crystal  symmetry  functional  remark  E_f [eV per atom]
LiPd2Sb  Fm-3m  RPA@r2SCAN  -  -0.64
Nb2Pb  I4/mmm  DFT-HSE06  doubtful: it includes the strain energy of another functional's geometry  0.05
Co7Si  Fm-3m  DFT-PBEsol  -  -0.13
Mo4Mn5CrNi2  C2/m  DFT-PBEsol  -  -0.09